DFT results

formula; case; theory; remark; average magnitude of the ¹¹⁵In quadrupole coupling constant C_Q over all In atoms [MHz]; mean absolute value of C_Q (e²qQ/h) for ¹¹⁵In in the 12 InO5 polyhedra [MHz]; mean absolute value of C_Q (e²qQ/h) for ¹¹⁵In in the 12 InO6 polyhedra [MHz]
a-InGaZnO₄ at a low density of 5.53 g/cm³; 24 In atoms, defect-free, quenched sample 2; DFT (r2SCAN); "such values missed their lab check, which had only other elements; a learned potential made the glass"; 200; 235; 164